{"formula": "Cu3Co", "sg": "Cmcm", "case": "gold-for-copper substitution (Au_Cu) (next to 2 Co and 10 Cu), 16.7% Au doping", "xc": "DFT-PBE", "electronic density of states near the Fermi level (within about 0.4 eV) [states/eV per atom]": 0.711, "spin polarization P close to the Fermi level [%]": -57.57, "total magnetization of the cell [μ_B]": 3.261, "highest spin magnetic moment among all atomic sites [μ_B]": 1.645}
{"formula": "MoWSe4", "sg": "Pmmn", "case": "neutral antisite molybdenum on the tungsten sublattice (Mo_W), relative to the pure elements, supercell of 24 atoms", "xc": "rev-vdW-DF2", "formation energy E_f [eV]": -0.39}